{"formula": "a free-standing (0001) film of 10 cation layers cut from wurtzite (P63mc) ZnO", "case": "bare", "xc": "r2SCAN+rVV10", "remark": "not checked against measurements; the relaxation didn't fully converge", "spacing between cation layers 7 and 8 (counted from the polarization's positive face) [Å]": 2.569, "spacing between cation layers 8 and 9 (counted from the polarization's positive face) [Å]": 2.573, "spacing between cation layers 9 and 10 (counted from the polarization's positive face) [Å]": 2.588}
{"formula": "isolated slab with 8 metal-atom layers built from bulk P21/c Hf0.5Zr0.5O2 in the (-111) orientation", "case": "Hf and Zr planes interleaved one by one, at the film's relaxed in-plane lattice constants, as-cut reference areas, both faces bare", "xc": "r2SCAN+rVV10", "remark": "not checked against measurements", "spacing between cation layers 7 and 8 (counted from the face with the higher vacuum level) [Å]": 3.176}